{"formula": "orthorhombic Ga2 Mo1 Ti3(100)", "sg": "Cmmm, no. 65", "case": "8.5 Å film", "xc": "SG4", "remark": "doubtful: it includes the strain energy of another functional's geometry", "surface formation energy [J/m^2]": 2.38}
{"formula": "Cr2CoGaO6", "sg": "R3", "case": "Ni substituting for Co, 14.3% Ni", "xc": "DFT (PBEsol)", "a-axis length [Å]": 4.916, "length of lattice vector c [Å]": 13.34, "average nearest-neighbor distance at the 6-coordinate dopant site [Å]": 2.003, "ΔV/V (per-atom volumes) [%]": 0.277}
{"formula": "orthorhombic Ba1 F8 Mo2(010)", "sg": "Immm, no. 71", "case": "12.5 Å film", "xc": "HSEsol", "remark": "not the ground state", "theoretical Eg [eV]": 3.21}
{"formula": "monoclinic ordered In₀.₂Ga₀.₄Al₀.₄Sb(010)", "sg": "Cm, no. 8", "case": "4.4 Å film", "xc": "HISS", "ionization potential [eV]": 5.56}
{"formula": "trigonal Cl6 Hg1 In1 Tl1", "sg": "P312, no. 149", "case": "neutral chlorine interstitial (Clᵢ), 27-atom cell", "xc": "DFT (PBEsol)", "theoretical largest eigenvalue gap in the neighborhood of the Fermi level [eV]": 1.560, "theoretical highest occupied to lowest unoccupied eigenvalue gap [eV]": 0.735}
{"formula": "alpha-NiMoO₄", "sg": "C2/m, no. 12", "case": "substitutional silicon on the nickel site (SiNi) (site 2 of 2), 1 in 4", "xc": "r2SCAN meta-GGA", "remark": "doubtful", "a-axis length [Å]": 9.310, "unit-cell edge length b [Å]": 8.660, "length of lattice vector c [Å]": 7.680, "average nearest-neighbor distance at the 6-coordinate dopant site [Å]": 1.829, "ΔV/V (per-atom volumes) [%]": -3.491}
{"formula": "monoclinic Cu2 S3 Sn1", "sg": "Cm, no. 8", "xc": "DFT (PBEsol)", "remark": "doubtful: it relaxed to a cell whose proportions differ from the given one's by over 8%", "N(E) within ~0.4 eV of EF [states/eV per atom]": 0.134}
{"formula": "tetragonal Al1 B1 Cu2 S4(100)", "sg": "I-4, no. 82", "case": "12.7 Å film", "xc": "r2SCAN meta-GGA", "remark": "doubtful: the cells may differ in a second way, such as a distortion that only some of them made, so their differences needn't come from the stated change", "electron affinity [eV]": 4.80}
{"formula": "triclinic As2 In7 Sb5", "sg": "P1, no. 1", "xc": "HSE06 hybrid DFT", "theoretical largest eigenvalue gap in the neighborhood of the Fermi level [eV]": 0.244, "theoretical highest occupied to lowest unoccupied eigenvalue gap [eV]": 0.244}
{"formula": "rhombohedral ordered Ba₂Si₀.₅Ge₀.₅", "sg": "R-3m, no. 166", "xc": "WC", "theoretical highest occupied to lowest unoccupied eigenvalue gap [eV]": 0.000}
{"formula": "rhombohedral F6 Ga1 Ti1", "sg": "R-3, no. 148", "xc": "DFT-LDA", "N(E) within ~0.4 eV of EF [states/eV per atom]": 0.518, "spin polarisation of the electronic states near the Fermi level [%]": 96.85, "largest on-site spin moment [μB]": 0.880}
{"formula": "rhombohedral Ag6 F8 Sr1", "sg": "R-3, no. 148", "case": "substitutional chlorine on the fluorine site (ClF) (7-fold site), 1 in 24", "xc": "r2SCAN meta-GGA", "a-axis length [Å]": 9.461, "length of lattice vector c [Å]": 9.282, "average nearest-neighbor distance at the 7-coordinate dopant site [Å]": 2.796, "ΔV/V (per-atom volumes) [%]": 2.329}
{"formula": "scheelite-type ZrSiO₄", "xc": "HSE06 hybrid DFT", "theoretical largest eigenvalue gap in the neighborhood of the Fermi level [eV]": 5.996, "theoretical highest occupied to lowest unoccupied eigenvalue gap [eV]": 5.996, "lab value": "ZrSiO4 (body-centred tetragonal, I41/amd): band gap = 6.5 eV (approximate experimental value)"}
{"formula": "Y6As5S", "sg": "C2/m", "xc": "DFT (PBEsol)", "N(E) within ~0.4 eV of EF [states/eV per atom]": 0.180}
{"formula": "tetragonal C1 Hf1 N3 Zr3", "sg": "P4mm, no. 99", "xc": "rev-vdW-DF2", "N(E) within ~0.4 eV of EF [states/eV per atom]": 0.292}
{"formula": "cubic Cu₃N", "xc": "HSE06 hybrid DFT", "theoretical largest eigenvalue gap in the neighborhood of the Fermi level [eV]": 0.971, "theoretical highest occupied to lowest unoccupied eigenvalue gap [eV]": 0.971, "lab value": "optical gap = 1.92 eV (anti-ReO3, UV-vis absorption)"}
{"formula": "hexagonal Ru3 V1(0001)", "sg": "P6₃/mmc, no. 194", "case": "6.3 Å film", "xc": "HISS", "N(E) within ~0.2 eV of EF [states/eV per atom]": 0.709}
{"formula": "triclinic Au4 Pd1 Sn1", "sg": "P-1, no. 2", "xc": "r2SCAN meta-GGA", "N(E) within ~0.4 eV of EF [states/eV per atom]": 0.321}
{"formula": "tetragonal Au1 Cu1 Sn1", "sg": "I4/mmm, no. 139", "case": "substitutional lithium on the copper site (LiCu), 1 in 10", "xc": "r2SCAN+SOC", "remark": "doubtful: it includes the strain energy of another functional's geometry", "substitution energy [eV]": -1.01}
{"formula": "monoclinic Bi1 Hg7 O8", "sg": "Cm, no. 8", "case": "far pair", "xc": "HSE06+D3(BJ)", "remark": "doubtful: it includes the strain energy of another functional's geometry", "energy change ΔE on forming the pair from isolated defects [eV]": -1.913}
{"formula": "tetragonal BaTiO3", "sg": "P4mm", "case": "Sr substituting for Ba, 1 in 8", "xc": "r2SCAN+SOC", "remark": "doubtful: it includes the strain energy of another functional's geometry", "substitution energy [eV]": -0.16}
{"formula": "Co2P2O7", "sg": "C2/m", "case": "(110) surface, 10.0 Å film", "xc": "HSE06 hybrid DFT", "remark": "doubtful: two programs disagree under PBEsol", "theoretical Eg [eV]": 4.46}
{"formula": "tetragonal La1 N2", "sg": "I4/mmm, no. 139", "case": "neutral vacant nitrogen site (VN), 24-atom cell", "xc": "MS0", "N(E) within ~0.4 eV of EF [states/eV per atom]": 0.480}
{"formula": "orthorhombic Ni5 Si1", "sg": "Cmmm, no. 65", "case": "neutral vacant nickel site (VNi) (site 2 of 3), 36-atom cell", "xc": "DFT (PBEsol)", "mean radial displacement of the defect's first coordination shell (positive outward) [Å]": -0.033, "largest atomic shift in the host crystal [Å]": 0.102}
{"formula": "rhombohedral Cd5 Mg1 Te7 Zn1", "sg": "R3m, no. 160", "case": "substitutional sulfur on the tellurium site (STe) (site 5 of 7), 1 in 21", "xc": "MACE-MPA-0+D3(BJ) (machine-learned potential)", "substitution energy [eV]": -0.81}
{"formula": "orthorhombic Ni2 Si1 Sr1", "sg": "Pmmn, no. 59", "xc": "MGGAC", "N(E) within ~0.4 eV of EF [states/eV per atom]": 0.448}
{"formula": "L12 DyAl₃", "xc": "HISS", "theoretical Eg [eV]": 0.00}
{"formula": "monoclinic ordered Sc₀.₅Al₀.₅N", "sg": "Cm, no. 8", "case": "neutral vacant scandium site (VSc) (site 3 of 3), 36-atom cell, from the pure elements", "xc": "PET-MAD-S 1.6 (machine-learned potential)", "energy of formation [eV]": 8.81}
{"formula": "monoclinic La1 O7 Ti3", "sg": "P2₁/m, no. 11", "xc": "r2SCAN+D3(BJ)", "remark": "doubtful: the average over energy may be far from the value at the Fermi level itself, and can even change the other way", "N(E) within ~0.4 eV of EF [states/eV per atom]": 0.256}
{"formula": "trigonal Al2 As3 Ga1(11-20)", "sg": "P3m1, no. 156", "case": "4.0 Å film", "xc": "r2SCAN meta-GGA", "electron affinity [eV]": 3.62}
{"formula": "tetragonal Ag1 In1 Mg2 Te4", "sg": "I-42m, no. 121", "case": "substitutional scandium on the indium site (ScIn), 1 in 5", "xc": "DFT (PBEsol)", "theoretical largest eigenvalue gap in the neighborhood of the Fermi level [eV]": 1.264, "theoretical highest occupied to lowest unoccupied eigenvalue gap [eV]": 1.264}
{"formula": "Cs2IrClBr5", "sg": "I4mm", "case": "(100) surface, 7.4 Å film", "xc": "r2SCAN+D3(BJ)-ATM", "electron affinity [eV]": 5.94}